DFT-LDA run on NbCoCu in Imma finished: electronic density of states near the Fermi level (within about 0.4 eV) = 1.276 states/eV per atom, largest local spin magnetic moment μ_spin = 0.000 μB
DFT (PBE) run on orthorhombic magnesium aluminum boride (MgAl3B8) in No. 47, neutral point defect Va_B (site 3 of 3), 48-atom host supercell finished: electronic density of states near the Fermi level (within about 0.4 eV) = 0.161 states/eV per atom
DFT (PBEsol) run on trigonal ordered W0.5Mo0.5N in No. 156 finished: electronic density of states near the Fermi level (within about 0.4 eV) = 0.397 states/eV per atom
DFT (PBEsol) run on hexagonal niobium tungsten carbide (NbWC2) in No. 187, point defect P_C (next to 3 Nb and 3 W), site fraction 1/16 finished: electronic density of states near the Fermi level (within about 0.4 eV) = 0.364 states/eV per atom
r2SCAN meta-GGA run on D023 zirconium trialuminide in No. 139, neutral point defect Al_Zr, 40-atom host supercell finished: electronic density of states near the Fermi level (within about 0.4 eV) = 0.302 states/eV per atom
r2SCAN meta-GGA run on trigonal titanium chromium nitride (Ti2CrN3) in No. 164 finished: electronic density of states near the Fermi level (within about 0.4 eV) = 0.362 states/eV per atom, spin polarisation in the vicinity of the Fermi level = -0.14 %, largest local spin magnetic moment μ_spin = 2.670 μB
DFT-LDA run on WV3S4Te4 in P3m1 finished: electronic density of states near the Fermi level (within about 0.4 eV) = 0.571 states/eV per atom, spin polarisation in the vicinity of the Fermi level = -24.13 %, largest local spin magnetic moment μ_spin = 0.870 μB
DFT (PBE) run on monoclinic hafnium tantalum niobium nitride (HfTa2Nb3N6) in No. 6, neutral point defect Nb_Ta (site 2 of 2), 24-atom host supercell finished: electronic density of states near the Fermi level (within about 0.4 eV) = 0.278 states/eV per atom
DFT-LDA run on rhombohedral titanium chromium carbide (TiCrC2) in No. 166, point defect Mo_Cr, site fraction 1/7 finished: electronic density of states near the Fermi level (within about 0.4 eV) = 0.501 states/eV per atom
r2SCAN meta-GGA run on D8m pentamolybdenum trisilicide finished: electronic density of states near the Fermi level (within about 0.4 eV) = 0.589 states/eV per atom
DFT (PBEsol) run on Si4C3Ge in Amm2 finished: electronic density of states near the Fermi level (within about 0.4 eV) = 0.113 states/eV per atom
DFT (PBE) run on rhombohedral hafnium tantalum carbide (HfTaC2) in No. 166 finished: electronic density of states near the Fermi level (within about 0.4 eV) = 0.264 states/eV per atom
SCAN run on tetragonal silver gold cadmium antimonide (AgAuCd2Sb2) in No. 115 (remark: doubtful) finished: electronic density of states near the Fermi level (within about 0.4 eV) = 0.317 states/eV per atom
DFT (PBEsol) run on rhombohedral Al2NP in No. 166 finished: electronic density of states near the Fermi level (within about 0.4 eV) = 0.197 states/eV per atom
SCAN run on cubic thorium scandium arsenide (Th3ScAs4) in No. 221 finished: electronic density of states near the Fermi level (within about 0.4 eV) = 0.556 states/eV per atom
r2SCAN meta-GGA run on Au5Sn in R32, neutral Au vacancy (next to 9 Au and 3 Sn), 24-atom cell (remark: doubtful) finished: electronic density of states near the Fermi level (within about 0.4 eV) = 0.298 states/eV per atom
r2SCAN meta-GGA run on trigonal zirconium titanium carbide (ZrTi2C3) in No. 164 finished: electronic density of states near the Fermi level (within about 0.4 eV) = 0.138 states/eV per atom
DFT (PBEsol) run on cubic Si7C in No. 215, neutral point defect Va_Si (next to 1 C), 32-atom host supercell finished: electronic density of states near the Fermi level (within about 0.4 eV) = 0.229 states/eV per atom
r2SCAN meta-GGA run on monoclinic cobalt platinum nickel silicide (Co2PtNiSi4) in No. 6 finished: electronic density of states near the Fermi level (within about 0.4 eV) = 0.236 states/eV per atom
r2SCAN meta-GGA run on cubic manganese nickel silicide (Mn3Ni2Si) in No. 227, neutral point defect Si_Ni, 24-atom host supercell finished: electronic density of states near the Fermi level (within about 0.4 eV) = 0.420 states/eV per atom, spin polarisation in the vicinity of the Fermi level = -4.27 %, total spin magnetic moment of the cell = 45.34 μB, largest local spin magnetic moment μ_spin = 3.624 μB
r2SCAN+rVV10 run on Ag4In2SnSb in Pmm2, neutral Ag-on-Sn antisite, 32-atom cell finished: electronic density of states near the Fermi level (within about 0.4 eV) = 0.341 states/eV per atom
PBEsol+U run on Sr2HfNbO6 in P4/mmm finished: electronic density of states near the Fermi level (within about 0.4 eV) = 0.199 states/eV per atom
DFT-LDA run on TiMoN2 in P3m1 (remark: doubtful: the average over energy may be far from the value at the Fermi level itself, and can even change the other way) finished: electronic density of states near the Fermi level (within about 0.4 eV) = 0.507 states/eV per atom
DFT-LDA run on trigonal hafnium ditelluride (HfTe2) in No. 164, point defect Bi_Te, biaxial ε∥ = -2% on (0001), doping level 1/18 finished: electronic density of states near the Fermi level (within about 0.4 eV) = 0.364 states/eV per atom